Within r²SCAN, Ba5CaO6 [P-3m1] is found to have a volume per atom of 19.9 Å^3/atom.